TaNb2C3 (C2/m) (Immm order) was studied in PET-OMat-S (machine-learned potential), where its mean atomic volume equals 11.4 Å³/atom.
Within DFT-PBE, MoHfCN (No. 160) is found to have a ΔH_f of -0.78 eV atom⁻¹.
Al2GaScN4 (No. 123) was studied in DFT (r2SCAN), where its mean atomic volume equals 9.4 Å³/atom.
L12 InAg3 was studied in SevenNet-l3i5 (machine-learned potential), where its longitudinal sound speed in the polycrystalline material equals 3.067 km/s, its transverse acoustic velocity v_T in polycrystalline form equals 0.951 km/s and its elastic-constant Debye temperature T_D equals 120.7 K.
Ni4Co2FeMn (No. 25) (under biaxial strain of +1.5% in the (001) plane) was studied in DFT-PBEsol, where its mean atomic volume equals 10.7 Å³/atom.
Within DFT-PBE, GaLiAsCl (No. 24) is found to have a cell parameter a of 5.952 Å, a b of 5.992 Å, a c-axis length of 10.59 Å, a density of 3.289 g/cm³, a nearest-neighbor distance averaged over all atoms of 2.411 Å and a minimum first-shell coordination distance d_min of As of 2.378 Å.
Within DFT (r2SCAN), Al2NP (No. 164) is found to have an average DOS within approximately ±0.2 eV of the Fermi level of 0.280 states/eV per atom and an avg. Fermi velocity v_F of 10.18 10⁵ m/s.
ordered Cd0.5Mg0.5Te (No. 156) (under biaxial strain of -0.8% in the (0001) plane) was studied in PET-MAD-S 1.6 (machine-learned potential), where its mean atomic volume equals 34.2 Å³/atom.
Within DFT-PBE, TaAlLiP3 (No. 40) (remark: doubtful: it includes the strain energy of another functional's geometry) is found to have a ΔH_f of -0.35 eV atom⁻¹.
Within PBE+D3(BJ), ZnSnPBi (No. 25) is found to have an average DOS within approximately ±0.2 eV of the Fermi level of 0.179 states/eV per atom and an avg. Fermi velocity v_F of 4.016 10⁵ m/s.
HfZrO4 (Pc) (-2.4% biaxial strain in the (001) plane) was studied in PET-OMAD-S (machine-learned potential) (remark: without LO-TO splitting), where its highest-frequency Γ mode without LO–TO splitting equals 737 1/cm.
WS3 (No. 127) was studied in PET-OMat-S (machine-learned potential) (remark: doubtful: it relaxed to a cell whose proportions differ from the given one's by over 8%), where its ΔH_f equals -0.24 eV atom⁻¹.
α-quartz SiO2 (P3221) (+3% uniaxial strain along [1-100], other dimensions held) was studied in DFT-PBE, where its strain energy per atom equals 3.205 meV/atom and its longitudinal stress in uniaxial tension (+) or compression (−) equals 2.667 GPa.
Mg3Al2N4 (C2/c) (+1.2% uniaxial strain along [100]) was studied in DFT-PBEsol, where its strain energy per atom equals 0.518 meV/atom and its longitudinal stress in uniaxial tension (+) or compression (−) equals 1.330 GPa.
Ge5S2Se3 (C2/m) was studied in MACE-MPA-0 (machine-learned potential), where its G_Hill equals 32.35 GPa, its modulus of elasticity (Hill average) equals 83.02 GPa, its Poisson's ratio from the Hill-averaged bulk and shear moduli equals 0.283, its longitudinal sound speed in the polycrystalline material equals 4.590 km/s, its transverse acoustic velocity v_T in polycrystalline form equals 2.524 km/s and its elastic-constant Debye temperature T_D equals 300.2 K.
Within hybrid DFT (HSE06), a 2D slab of HfSSe is found to have an electron affinity (EA) of 4.80 eV.